{"compound": "Ba1 O6 Pb1 Sn1 Ti1", "space_group": "P4/nmm", "method": "RPBE", "remark": "doubtful: it includes the strain energy of another functional's geometry", "heat of formation [eV per atom]": -2.05}
{"compound": "Ge1 Hf1 O4", "space_group": "P-4m2", "method": "PBEsol", "heat of formation [eV per atom]": -2.48}
{"compound": "Au2 Ga1 In1 O4", "space_group": "C2/m", "method": "LDA", "remark": "doubtful: it includes the strain energy of another functional's geometry", "heat of formation [eV per atom]": -1.33}
{"compound": "Cu1 O1", "space_group": "Fm-3m", "measured": "Cu1 O1 (C2/c): formation enthalpy = -156.1 kJ/mol, or -0.80874 eV/atom (from enthalpy of combustion of the metal)", "method": "WC", "remark": "doubtful: it includes the strain energy of another functional's geometry", "heat of formation [eV per atom]": -0.45}
{"compound": "Nb1 O6 Sr2 Zr1", "space_group": "P4/mmm", "method": "LDA", "remark": "doubtful: it includes the strain energy of another functional's geometry", "heat of formation [eV per atom]": -3.40}
{"compound": "NbW2", "space_group": "I4/mmm", "method": "revTPSS", "heat of formation [eV per atom]": -0.04}
{"compound": "Co1 Mo4 Ni1", "space_group": "R-3m", "method": "PBE", "heat of formation [eV per atom]": 0.62}
{"compound": "Pd2GeSi", "space_group": "P21/m", "method": "PBE", "remark": "doubtful: it includes the strain energy of another functional's geometry", "heat of formation [eV per atom]": -0.48}
{"compound": "Ca1 F2", "space_group": "Pnma", "measured": "Ca1 F2 (fluorite, Fm-3m): formation enthalpy = -1214 kJ/mol, or -4.194 eV/atom (298 K)", "method": "vdW-DF", "heat of formation [eV per atom]": -4.39}
{"compound": "LaNi4B", "space_group": "P6/mmm", "method": "PBE", "heat of formation [eV per atom]": -0.42}
{"compound": "WMoSSe3", "space_group": "Cm", "method": "LDA", "heat of formation [eV per atom]": -0.78}
{"compound": "In1 Li1 O2", "space_group": "P6_3/mmc", "method": "PBEsol", "heat of formation [eV per atom]": -1.70}
{"compound": "Al1 Lu1 O3", "space_group": "I4/mcm", "method": "PBEsol", "heat of formation [eV per atom]": -3.42}
{"compound": "H7 Mg3 Re1", "space_group": "P6_3/mmc", "method": "PET-OMat-S (machine-learned potential)", "heat of formation [eV per atom]": -0.26}
{"compound": "ordered In0.5Ga0.5Sb", "space_group": "P3m1", "method": "r2SCAN", "remark": "doubtful: it includes the strain energy of another functional's geometry", "heat of formation [eV per atom]": -0.20}
{"compound": "Ag1 Li1 Te1", "space_group": "F-43m", "method": "MACE-MPA-0 (machine-learned potential)", "heat of formation [eV per atom]": -0.58}
{"compound": "VSiC2", "space_group": "P3m1", "method": "PET-OMat-S (machine-learned potential)", "heat of formation [eV per atom]": -0.03}
{"compound": "Ag1 O10 V4", "space_group": "Cm", "method": "PBE+U", "heat of formation [eV per atom]": -2.12}
{"compound": "Al3 C4 Ti3", "space_group": "P3m1", "method": "r2SCAN", "remark": "doubtful: it includes the strain energy of another functional's geometry", "heat of formation [eV per atom]": -0.34}
{"compound": "Ba1 Br2 Cl1 Cs1", "space_group": "P4/mmm", "method": "PBEsol", "remark": "doubtful: it includes the strain energy of another functional's geometry", "heat of formation [eV per atom]": -2.16}
{"compound": "C1 Cr1 N1 Ti1", "space_group": "Cm", "method": "PBEsol", "heat of formation [eV per atom]": -0.86}
{"compound": "O6 Pb2 Ti1 Zr1", "space_group": "I4mm", "method": "WC", "heat of formation [eV per atom]": -2.55}
{"compound": "Ba3 Ir1 Ni1 O6", "space_group": "R-3c", "method": "PBE+U", "heat of formation [eV per atom]": -2.24}
{"compound": "D019 Ti3In", "space_group": "P63/mmc", "method": "SevenNet-l3i5 (machine-learned potential)", "heat of formation [eV per atom]": -0.17}
{"compound": "Au5Bi", "space_group": "R32", "method": "PET-OMat-S (machine-learned potential)", "heat of formation [eV per atom]": 0.03}
{"compound": "MoFeCo3Cu3", "space_group": "P-4m2", "method": "LDA", "remark": "doubtful: it includes the strain energy of another functional's geometry", "heat of formation [eV per atom]": 0.15}
{"compound": "K1 Li1 Nb2 O6", "space_group": "R3", "method": "PBEsol", "remark": "doubtful: it includes the strain energy of another functional's geometry", "heat of formation [eV per atom]": -2.58}
{"compound": "ordered W0.25Mo0.75Te2", "space_group": "Pm", "method": "PBE+rVV10L", "heat of formation [eV per atom]": -0.20}
{"compound": "Mo1 S2 Se6 W3", "space_group": "Pm", "method": "PBE+D3(BJ)", "heat of formation [eV per atom]": -0.67}
{"compound": "Ag1 Bi1 Co3 In1", "space_group": "P-6m2", "method": "PBE", "heat of formation [eV per atom]": 0.50}
{"compound": "ordered Sn0.25Si0.75O2", "space_group": "Cmmm", "method": "PBE", "heat of formation [eV per atom]": -2.16}
{"compound": "WSe3", "space_group": "P21/c", "method": "LAK", "remark": "doubtful: it includes the strain energy of another functional's geometry", "heat of formation [eV per atom]": -0.10}